According to PBEsol, Co (space group P6$_{3}$/mmc) (pure shear stress on the (0001) plane in the [2-1-10] direction) (remark: past the first instability in PBEsol) has a min. Co-Co distance at max. stress (neighbors defined at zero strain) of 2.36 Å and a longest Co–Co bond length at peak stress (bonds as defined in the unstrained crystal) of 2.65 Å.